HSE06 hybrid DFT run on substitutional In on an Hf site near the amorphous HfO₂/amorphous In₃GaZn₂O₈ interface, site in the amorphous HfO₂ film, 0.7 Å off interface 2, CN = 8 (O) (remark: one site in one model; a metastable level; the glass itself may hold the carrier; this method missed its lab check) finished: Fermi level above the amorphous In₃GaZn₂O₈ VBM at which charge states 0 and -1 have equal formation energy = 0.96 eV, CTL (0/-1) depth below the a-In₃GaZn₂O₈ CBM = 1.31 eV, Fermi level above the amorphous HfO₂ VBM at which charge states 0 and -1 have equal formation energy = 0.91 eV, CTL (0/-1) depth below the a-HfO₂ CBM = 4.64 eV
TASK run on oxygen interstitial close to the amorphous Al₂O₃/amorphous In₃GaZn₂O₈ interface, defect 2.8 Å deep in amorphous In₃GaZn₂O₈ from interface 1, attached to 1 In, 1 O and 1 Zn when its charge is +2, to 1 Al, 2 In and 1 Zn when it is -2 (remark: one site in one model; one charge is only metastable; the glass itself may hold the carrier; its depth differs with its charge; the same calculation in HSE06 missed its lab check) finished: Fermi level above the amorphous In₃GaZn₂O₈ VBM at which charge states -1 and -2 have equal formation energy = -0.17 eV